DFT results

We ran r²SCAN+U on Cs$_{4}$Co$_{3}$F$_{10}$ (P$\bar{1}$, no. 2) and found that its mean on-site interatomic force constant (IFC) for Cs is 39 N/m, its mean on-site interatomic force constant (IFC) for Co is 208 N/m and its mean on-site interatomic force constant (IFC) for F is 79 N/m. We ran r²SCAN+U on Cr2O(PO4) (C2/c) and found that its mean on-site interatomic force constant (IFC) for Cr is 281 N/m, its mean on-site interatomic force constant (IFC) for P is 995 N/m and its mean on-site interatomic force constant (IFC) for O is 333 N/m.